Computed values

1. fluorine-terminated rutile SnO2(110) at 9.3 F nm⁻², reaction Sn* + F* + iPrOH(g) → Sn(OiPr)* + HF(g) at a top Sn atom (originally bonded to 5 O and 1 F), surface unit cell of 1.29 nm²: r2SCAN+rVV10 (remark: not checked against measurements; a state may be metastable; sensitive to the slab's thickness) ligand uptake energy (negative = exothermic) 0.11 eV
2. a-Ga-Zn-O (cation ratio Ga:Zn = 1:1), O atom (bonded to 1 Ga and 3 Zn at 1.87 to 2.21 Å), defect-free quenched configuration #5: LAK on r2SCAN geometries (remark: such values missed their lab check; a learned potential made the glass) ¹⁷O NMR quadrupolar coupling parameter C_Q -3.07 MHz
3. InP (F-43m), periodically ordered alloy containing 1 Be_In per 8 In lattice sites, neutral In7BeP8 supercell, space group F-43m, (111)[11-2] shear, all other stress components relaxed: r²SCAN volumetric strain at a shear strain of 21% -1.4 %, volumetric strain at a shear strain of 24.5% -1.9 %, volumetric strain at a shear strain of 28% -2.5 %, volumetric strain at a shear strain of 31.5% -3.2 %, volumetric strain at a shear strain of 35% -3.9 %, volumetric strain at a shear strain of 38.5% -4.7 %
4. a-Ga-Zn-O (cation ratio Ga:Zn = 1:2), O atom (bonded to 1 Ga and 2 Zn; 3.13 Å from the defect) at an O vacancy (charge +2; the missing O was bonded to 1 Ga and 2 Zn; nearest metals Zn at 1.7 Å, Ga at 2.6 Å, Zn at 3.1 Å, Zn at 3.2 Å and Ga at 3.3 Å): LAK on r2SCAN geometries (remark: such values missed their lab check; a learned potential made the glass) ¹⁷O NMR quadrupolar coupling parameter C_Q 4.48 MHz
5. aqueous conversion of [Ge(C6H5O3)(OH)4]⁻ (octahedral, singlet, ligand bound by 1 carbonyl O and 1 phenolic O) to [Ge(C6H5O3)(OH)4]⁻ (trigonal bipyramidal, singlet, ligand bound by 1 phenolic O), ligand, in any protonation state: maltolate: r2SCAN-D4/SMD//B3LYP-D4 with no outer waters (remark: not checked against measurements) standard Gibbs free energy change at 25 °C 11.8 kJ/mol
6. Al3Ru2 (I4/mmm), Mn diffusion by exchange with a vacancy, substitutional on the Al site, paired with V_Al: r²SCAN (remark: this method missed its lab check; an upper bound) activation energy of diffusion at a fixed vacancy concentration 0.91 eV
7. reactant complex of the gas-phase reaction Hf(MeCp)2(CH3)2 + SiF(OH)(OSiH3)2 → Hf(OSiF(OSiH3)2)(MeCp)(CH3)2 + MeCpH, singlet; second reactant: a molecular model of a silanol beside a fluoride; surface modeled: silica; MeCpH: 1-methylcyclopentadiene: ωB97X-D3(BJ) r_H–C (bond formed during the reaction) 2.41 Å, MBO of the H–C bond that forms in the reaction 0.02
8. decomposition of surface-bound (CH3)2NNH2 to surface-bound CH3N(CH2)NH2 and H on Ru(0001) with 9.8 coadsorbed O atoms per nm², 1.02 nm² surface supercell: rev-vdW-DF2 (remark: this method missed its lab check on clean surfaces' barriers; any barrier to entering the layer is left out) apparent activation energy relative to the gas-phase reactant -0.89 eV
9. Pca2_1 HfO2:(La,Y) with 3.12% La and 3.12% Y on the cation sublattice and 1.56% charge-compensating V_O on the O sublattice, σ = 0, Hf30LaYO63 SQS (one configuration), homogeneous P reversal through P4_2/nmc: r2SCAN+rVV10 (remark: not checked against measurements; the tetragonal structure is distorted) switching barrier E_b 69.5 meV per formula unit, relative energy of the reversed state (initial state = 0, dopants not redistributed) 32.8 meV per formula unit, P_sp (half the switching charge along c) 48.7 μC cm⁻²
10. OH-covered a-SiO2 with 4.1 OH sites per nm², reaction O-H* + O-PO(OMe)2* → (O)2PO(OMe)* + MeOH (later ligand exchange; following O-H* + PO(OMe)3 → O-PO(OMe)2* + MeOH; the grafted P is bonded to one O of the surface), 1.45 nm² surface cell: r2SCAN+rVV10 (remark: one patch of a glass that a learned potential made) highest occupied level of the slab relative to the vacuum level after the reaction and removal of any gaseous product -7.73 eV, slab LUMO energy relative to vacuum after the reaction step (any gaseous product removed) -1.63 eV, reaction-induced change in the cell's outward surface dipole, with any gaseous byproduct removed, relative to the surface before the step -0.02 e Å
11. monoclinic HfO2 (P21/c), La on Hf's site next to W on Hf's site, charge +2, spin 1/2, about C1 symmetry, nucleus: W with 7 O at 1.83 to 2.23 Å, part of the defect, 4.6 Å from the atom with the most spin: PBEsol on HSE06 geometries (remark: transition-metal guests' couplings missed their lab check; the PAW potential made test molecules' isotropic parts too large; the isotropic part lacks core polarization) ¹⁸³W isotropic hyperfine coupling constant -0.24 MHz
12. wurtzite ZnO (P63mc), Os replacing Zn (Os_Zn), total magnetic moment 1 μB for q = +3 and 0 μB for q = +2: DD-r2SCAN + one-dimensional multiphonon theory with HSE06 coupling (remark: from an extrapolated curve; other routes probably dominate; depends on where the coupling is taken; such values missed their lab check badly, and real capture can be far faster) direct multiphonon electron capture cross-section at room temperature, charge state +3 1.8e-18 cm²
13. W on Ga's site with added H near the interface of amorphous Al2O3 on β-Ga2O3(-201), 7.0 Å into β-Ga2O3 from interface 1: HISS (remark: one site in one model; the passivant doesn't stay bonded at the defect; not checked against measurements) H binding energy at fixed charge state q = +3 (free-atom reference, positive = bound) 2.83 eV, binding energy (positive if bound) relative to a free H atom (Fermi level at mid-gap of β-Ga2O3) 2.40 eV
14. cubic GaAs, complex formed by an As antisite on the Ga site and an As antisite on the Ga site (As_Ga–As_Ga), defect charge of +2: r²SCAN mean Bader charge on 4 Ga atoms at 5.3 Å from the defect centre 0.67 e, mean Bader charge on 2 Ga atoms at 6.2 Å from the defect centre 0.66 e
15. MoF6 adsorbed on the clean β-Si3N4(0001) surface, coverage 0.67 per nm², reacted: split into MoF3 (on N) and 3 × F (on Si), 3 Mo-F bonds opened: HSE06-D3//r2SCAN+rVV10 (remark: not checked against measurements; the surface is metastable, as it has a lower form; other products may be lower) reactive adsorption energy from the gas (negative if exothermic) -7.74 eV
16. AlSc (Pm-3m), Sn diffusion by exchange with a vacancy, Sn substituting for Sc together with an Sc vacancy as the initial state, whose lowest-energy solute-vacancy complex places Sn on an Al site: r²SCAN (remark: not checked against measurements; the whole cell distorts, so it may depend on the cell's size; an upper bound; activation energies built on it missed their lab check) 3D migration barrier 1.55 eV, E_saddle,max (solute hops) − E_min (solute–vacancy pair) 1.47 eV